Compound	Symmetry	Method	Absorption of a small sphere in water (400 to 700 nm) [μm²/μm³]	Absorption of a small sphere in water (700 to 1350 nm) [μm²/μm³]
Y2Ag7	Cmcm, no. 63	r2SCAN	27	5.2